Computed values

rhombohedral Ag<sub>5</sub>In in R32, #155; PET-MAD-S 1.6 (machine-learned potential) (remark: without LO-TO splitting); top zone-centre optical mode: 157 cm-1
cubic NbRuBi in F-43m, #216; PET-MAD-S 1.6 (machine-learned potential); V/N: 20 A^3/atom